Pr2Co15Al2 (R-3m) was studied in r2SCAN, where its formation enthalpy equals -0.07 eV atom⁻¹.
Cu16Fe8Si7AsSe32 (C2) was studied in r2SCAN, where its B0 equals 70 GPa.